DFT results

clean Mo(110), reaction HfCpCl3 → C5H4Cl3Hf* + H* (by C-H scission; HfCpCl3 = trichloro(cyclopentadienyl)hafnium), 1.12 nm² cell / r²SCAN+rVV10 (remark: other bonds change too) / Bader net atomic charge of the reacting Mo at the saddle point: 0.31 e / Bader net atomic charge of the reacting C at the saddle point: -0.40 e / Bader net atomic charge of the reacting H at the saddle point: -0.14 e